Computed values

## Hf₃Nb₃SnSi [R3̄, #148]
BEEF-vdW results
remark: doubtful: it includes the strain energy of another functional's geometry
energy of mixing from Hf3Nb3Si2 and Hf3Nb3Sn2 in the R-3 structure: 19.48 meV/atom